Computed values

## Ti at the (10-11)[1-210] symmetric tilt grain boundary in hcp Ru, 1.52 solute atoms per nm²
r²SCAN results
remark: this method missed its lab check
minimum segregation energy over all sites, relative to the most stable bulk Ru site (negative if bound): -0.25 eV